Computed values

compound & space group & system & theory & remark & ω_max(Γ) [cm^-1] \\
\hline
LiHg2BSe4 & I-4 & +1.5% biaxial strain in the (001) plane & DFT-r2SCAN & without LO-TO splitting & 549 \\
titanium orthosilicate & Cmmm & - & DFT (LDA) & without LO-TO splitting & 874 \\
ScMo2Al4 & I4/mmm & - & SevenNet-0 (machine-learned potential) & without LO-TO splitting & 331 \\
Pb2Ge2STe3 & R3m & +2.4% biaxial strain in the (0001) plane & DFT-HSE06 & without LO-TO splitting & 195 \\